Simulation summary

When ReMoS<sub>2</sub>Se<sub>2</sub> (space group P3m1) is calculated with LDA, the density of states N(E) averaged over approximately E<sub>F</sub> ± 0.2 eV is 0.453 states/eV per atom.

When SbVAs2F2 (space group P-6m2) is calculated with vdW-DF-cx, the theoretical E<sub>gap</sub> is 0.0 eV.

When VNbMo<sub>2</sub>O<sub>10</sub> (space group P4mm) (strained +3.6% in shear between [001] and [100]) is calculated with GGA-PBE, the theoretical E<sub>gap</sub> is 0.0 eV.

We ran SevenNet-l3i5 (machine-learned potential) on La<sub>2</sub>YAl<sub>3</sub>O<sub>9</sub> (space group P-3m1) and found that its G<sub>Hill</sub> is 96.91 GPa, its polycrystalline Young's modulus (Hill) is 249.9 GPa, its elastic constant C<sub>11</sub> is 368.2 GPa, its elastic constant C<sub>12</sub> is 122.4 GPa, its elastic constant C<sub>13</sub> is 103.8 GPa and its elastic constant C<sub>33</sub> is 382.9 GPa.

When Mn<sub>2</sub>PtPd<sub>5</sub> (space group P4/mmm) is calculated with LDA, the density of states N(E) averaged over approximately E<sub>F</sub> ± 0.2 eV is 1.034 states/eV per atom, the electron spin polarization in an energy window around E<sub>F</sub> is -2.94 % and the maximum site-projected spin moment is 3.801 μ_B.

When MnCu<sub>3</sub>N (space group P4/mmm) is calculated with LDA (remark: not the ground state; doubtful: it includes the strain energy of another functional's geometry), the heat of formation is 0.0 eV/atom.

When ordered YPt<sub>4</sub>Ga<sub>0.5</sub>Al<sub>0.5</sub> (space group Cmmm) is calculated with GGA-PBEsol, the density of states N(E) averaged over approximately E<sub>F</sub> ± 0.4 eV is 0.390 states/eV per atom.

We ran r²SCAN on KNbO3 (space group P4mm) (-1.5% uniaxial strain along [110]) and found that its ΔE vs. the undeformed cell is 2.392 meV/atom and its uniaxial stress (tension positive) is -3.913 GPa.

When TiMoN (space group I-4m2) is calculated with GGA-PBE, the volume per atom is 12 Å³/atom.

When Sr2ZrTiO6 (space group Pmm2) is calculated with r²SCAN, the theoretical E<sub>gap</sub> is 3.0 eV.

We ran GGA-PBEsol on CoNiAl<sub>2</sub> (space group P2/m) (-0.75% equibiaxial strain in (010)) and found that its magnetic moment is 0.1 Bohr magnetons per atom.

When CsBiF6 (space group R-3) is calculated with PBE0, the theoretical minimum direct band gap is 5.724 eV.